| formula | space group | system | method | remark | result |
|---|---|---|---|---|---|
| RbHg<sub>4</sub>P<sub>2</sub>Bi | R-3m | - | GGA-PBEsol | - | elastic stiffness constant C<sub>33</sub> 50.16 GPa; elastic stiffness constant C<sub>44</sub> 6.70 GPa; Poisson's ratio (Hill) 0.344; polycrystalline longitudinal elastic wave velocity v<sub>l</sub> 2.518 km s⁻¹; shear sound speed (polycrystalline) 1.228 km s⁻¹; θ<sub>D</sub> from elastic constants 135.3 K |
| Na2LiS3 | Cm | - | r2SCAN+D3(BJ)-ATM | - | theoretical lowest direct bandgap 2.232 eV |
| intermetallic Ni<sub>3</sub>In | P6<sub>3</sub>/mmc | ε<sub>biax</sub> = +1.5% in the (11-20) plane | HISS | doubtful: the cell isn't fully relaxed | volume per atom 14.0 Å³ per atom |
| potassium silver telluride KAgTe | P6<sub>3</sub>/mmc | - | GGA-PBEsol | without LO-TO splitting | maximum zone-center phonon frequency (no LO-TO splitting) 150 1/cm |
| KBa2InBr6 | R3 | - | rMS-RPBEl | - | volume per atom 46.8 Å³ per atom |
| ZnTlAsSe | R3m | - | r²SCAN | - | volume per atom 26.9 Å³ per atom |
| CaCuPtSi2 | I-4m2 | +2.4% biaxial strain in the (001) plane | HSE | - | DOS within ~0.2 eV of E<sub>F</sub> 0.335 states/eV per atom; total energy per atom referenced to zero strain 9.749 meV atom⁻¹; average in-plane stress (tensile positive) 3.757 GPa |
| intermetallic CuIr<sub>3</sub> | Cmmm | - | HSE | - | theoretical electronic band gap 0.00 eV |
| Sr2Ru4GaGeAs2 | Amm2 | - | HSE | - | volume per atom 19.1 Å³ per atom |
| intermetallic Fe<sub>2</sub>Co | Fd-3m | - | GGA-PBEsol | - | volume per atom 11.0 Å³ per atom |
| Ga<sub>3</sub>InAsSb<sub>2</sub>P | Pm | - | PET-OMAD-S (machine-learned potential) | - | lowest optical-branch frequency at the BZ center (negative for an imaginary mode) 47.67 1/cm |
| hexagonal WC | P-6m2 | +1.6% uniaxial strain along [0001] | GGA-PBEsol | without LO-TO splitting | maximum zone-center phonon frequency (no LO-TO splitting) 606 1/cm |
| carbon (C) | Fd-3m | -0.5% [110] uniaxial strain | GGA-PBEsol | - | total energy per atom referenced to zero strain 0.878 meV atom⁻¹; uniaxial stress (+ tensile, − compressive) -5.908 GPa |
| tantalum zirconium molybdenum phosphide TaZr<sub>2</sub>MoP<sub>4</sub> | Pmm2 | - | PET-OMat-S (machine-learned potential) | - | arithmetic mean of the Voigt and Reuss shear moduli 83.31 GPa; Young's modulus (Voigt–Reuss–Hill average) 211.6 GPa; Poisson's ratio (Hill) 0.270; polycrystalline longitudinal elastic wave velocity v<sub>l</sub> 6.072 km s⁻¹; shear sound speed (polycrystalline) 3.410 km s⁻¹; θ<sub>D</sub> from elastic constants 440.2 K |
| intermetallic Pt<sub>7</sub>Sn | Fm-3m | - | r2SCAN-L | - | formation enthalpy -0.18 eV atom⁻¹ |
| KO2Cl | Cmcm | - | r²SCAN | doubtful: two programs disagree under PBEsol | lowest optical-branch frequency at the BZ center (negative for an imaginary mode) -30.82 1/cm |
| AgGaGeO4 | I-4 | - | r²SCAN | without LO-TO splitting | maximum zone-center phonon frequency (no LO-TO splitting) 847 1/cm |
| intermetallic MoTa<sub>3</sub> | Immm | at a pressure of 8 GPa | GGA-PBEsol | - | lowest optical-branch frequency at the BZ center (negative for an imaginary mode) 135.6 1/cm |
| hafnium tantalum niobium carbide HfTaNb<sub>2</sub>C<sub>4</sub> | Cmmm | - | MS0 | - | volume per atom 11.4 Å³ per atom |
| GaAl3Bi4 | P-4m2 | on the lattice of GaAl3Sb4 | GW (G0W0@HSE06) | - | theoretical lowest direct bandgap 0.634 eV |
| Mo<sub>2</sub>Ru<sub>2</sub>CN | Pm | - | HSE | - | DOS within ~0.2 eV of E<sub>F</sub> 0.275 states/eV per atom |
| tolovkite (IrSbS) | - | - | GGA-PBEsol | without LO-TO splitting | maximum zone-center phonon frequency (no LO-TO splitting) 355 1/cm |
| In3GaN2As2 | Cm | +1% biaxial strain in the (010) plane, other dimensions held | GGA-PBEsol | - | lowest optical-branch frequency at the BZ center (negative for an imaginary mode) 45.56 1/cm |
| intermetallic TiIrRhIn | I-4m2 | ε<sub>biax</sub> = -0.5% in the (001) plane | SCAN | - | DOS within ~0.2 eV of E<sub>F</sub> 0.278 states/eV per atom; avg. Fermi velocity v<sub>F</sub> 6.808 10⁵ m/s |
| TiSi<sub>2</sub>Se<sub>6</sub> | P-31m | - | GGA-PBEsol | - | lowest optical-branch frequency at the BZ center (negative for an imaginary mode) 91.96 1/cm |
| zirconium tantalum vanadium silicide ZrTaVSi<sub>6</sub> | P2 | - | BLYP | - | DOS within ~0.2 eV of E<sub>F</sub> 0.297 states/eV per atom |
| Gd<sub>2</sub>Ni<sub>2</sub>GeSi | P-6m2 | - | HISS | - | theoretical electronic band gap 0.00 eV |
| Bi<sub>4</sub>As<sub>2</sub>Se<sub>3</sub> | P-3m1 | -3% [1-100] uniaxial strain | r²SCAN | - | theoretical electronic band gap 0.56 eV |
| Ba2AsI | R-3m | - | SOGGA | - | volume per atom 39.7 Å³ per atom |
| indium gallium sulfide InGaS<sub>2</sub> | I4/mcm | - | GGA-PBEsol | doubtful | lowest optical-branch frequency at the BZ center (negative for an imaginary mode) -54.03 1/cm |
| Lu<sub>2</sub>H<sub>2</sub>ClI<sub>3</sub> | P3m1 | - | PET-OMat-S+D3(BJ) (machine-learned potential) | - | elastic stiffness constant C<sub>44</sub> 7.18 GPa; Poisson's ratio (Hill) 0.252 |
| yttrium tungsten oxide Y<sub>6</sub>WO<sub>12</sub> | R-3 | ε<sub>biax</sub> = -3% in the (11-20) plane | HISS+SOC | - | theoretical electronic band gap 5.05 eV |